First-principles data

[SevenNet-0 (machine-learned potential)] MgZrNb2O8 (P2), neutral O vacancy (site 3 of 4), 48-atom cell, from the pure elements: ΔEf = 4.86 eV
[HSE06] hexagonal SrAuP (No. 187): D(E) averaged from about 0.4 eV below to about 0.4 eV above EF = 0.160 states/eV per atom
[PBE0-1/3] monoclinic tungsten tetrachloride (WCl4) (No. 12), Te at the Cl position (site 1 of 3), 1 in 24 (remark: doubtful): calculated largest eigenvalue gap in the neighborhood of the Fermi level = 2.202 eV
[mBEEF] monoclinic Ni2CuAl4 (No. 8): D(E) averaged from about 0.4 eV below to about 0.4 eV above EF = 0.392 states/eV per atom
[PBEsol] orthorhombic Zr4PtGa3 (No. 25), Au at the Pt position, 1 in 4: D(E) averaged from about 0.4 eV below to about 0.4 eV above EF = 0.735 states/eV per atom
[r2SCAN] zinc telluride (ZnTe), Ge at the Te position, 1 in 16: a = 6.081 Å, mean dopant–neighbour distance over the 4 closest atoms = 2.427 Å, ΔV/V (per-atom volumes) = -1.597 %
[r2SCAN] Mg3Bi2, (0001) film, about 14 Å thick, with Sb for the outermost Bi: conduction band minimum below the vacuum level = 4.83 eV
[HSE06] Hg2Zn3S5 (Cm), Ga substituting for Zn (site 3 of 3), 1 in 9: calculated largest eigenvalue gap in the neighborhood of the Fermi level = 1.537 eV, calculated electronic gap between occupied and empty levels = 0.000 eV
[PET-OMat-S (machine-learned potential)] Ca2AgZn2P3 (P63/mmc), neutral P-on-Zn antisite, 48-atom cell, from the pure elements: ΔEf = 2.17 eV
[MACE-MPA-0 (machine-learned potential)] orthorhombic Ti5Mo3N4 (No. 25), neutral Ti interstitial, 24-atom cell, from the pure elements: ΔEf = 4.18 eV
[HSE06] monoclinic Ag5Al7 (No. 6), neutral Ag vacancy (site 3 of 4), 24-atom cell, Al-rich (remark: doubtful: it includes the strain energy of another functional's geometry): ΔEf = 0.54 eV
[HSE06] rhombohedral TiBi2FeO6 (No. 146), neutral O vacancy (4-fold site), 30-atom cell: calculated largest eigenvalue gap in the neighborhood of the Fermi level = 1.657 eV, calculated electronic gap between occupied and empty levels = 1.657 eV, total magnetic moment per cell = 12 μB, maximum local spin moment = 3.522 μB